Computed values

1. alpha-MnAs (P63/mmc), (10-10) surface: DFT (r2SCAN) surface energy γ 0.9 J/m²
2. eta-AuSn4(111) (Ccce, No. 68): DFT (r2SCAN) surface energy γ 0.4 J/m²
3. Ca2MgPd2(013) (Immm, No. 71): DFT (r2SCAN) surface energy γ 0.8 J/m²
4. CdSnGeAsP(010) (P1, No. 1): DFT (r2SCAN) surface energy γ 0.7 J/m²
5. Mn5Al(130) (Cmmm, No. 65): DFT (r2SCAN) surface energy γ 1.9 J/m²
6. Ti3TaCo8 (R3m), (11-23) surface: DFT (r2SCAN) surface energy γ 2.7 J/m²
7. TiNiSb(111) (F-43m, No. 216), spin polarization neglected: DFT-PBEsol surface energy γ 1.3 J/m²
8. PrRhGe3(110) (I4mm, No. 107): DFT (r2SCAN) surface energy γ 1.1 J/m²
9. HfTa5Nb6(101) (Immm, No. 71): DFT (r2SCAN) surface energy γ 2.4 J/m²
10. TaFeAs (Pnma), (110) surface: DFT (r2SCAN) surface energy γ 1.5 J/m²
11. InSn2Te3 (P-3m1), (21-32) surface: r2SCAN+rVV10 surface energy γ 0.4 J/m²
12. Sc4Pd3Cu(104) (P4/mmm, No. 123): DFT (r2SCAN) surface energy γ 1.3 J/m²
13. Cu2ZnSiTeSe3(001) (Cm, No. 8): r2SCAN+rVV10 surface energy γ 0.5 J/m²
14. cubic double perovskite Sr2CrTaO6(210): r2SCAN+U surface energy γ 1.7 J/m²
15. Li4Sn3V5O16 (P1), (10-1) surface: DFT (r2SCAN) (remark: may be polar) surface energy γ 0.6 J/m²
16. MgHgTe2 (R3m), (10-14) surface: DFT (r2SCAN) surface energy γ 0.3 J/m²
17. MgSn2Bi2(021) (Cmc21, No. 36): r2SCAN+rVV10 surface energy γ 0.4 J/m²
18. Ba3ZrRu2O9(10-11) (P63/mmc, No. 194): DFT (r2SCAN) surface energy γ 1.3 J/m²
19. Sc5Rh (C2/m), (100) surface: DFT-PBEsol surface energy γ 1.2 J/m²
20. S (sulphur) (R-3, No. 148), (01-12) surface: r2SCAN+rVV10 surface energy γ 0.2 J/m²
21. ZrMo7 (P4/mmm), (111) surface: DFT-PBEsol surface energy γ 3.2 J/m²
22. Bi4O4Se3 (Cm), (001) surface: DFT (r2SCAN) (remark: may be polar) surface energy γ 0.4 J/m²
23. YSb3Se6(10-1) (P21/m, No. 11): r2SCAN+rVV10 surface energy γ 0.3 J/m²
24. Tl2Mn3S6(13-1) (C2/m, No. 12): DFT (r2SCAN) surface energy γ 0.3 J/m²